DFT results

formula & method & remark & Schottky barrier Φ$_{n}$ [eV] & Schottky barrier Φ$_{p}$ [eV] \\
\hline
NbSn2 on 6H-SiC(0001) & r²SCAN with HSE06 band edges & this method failed its lab check & 0.38 & 2.53 \\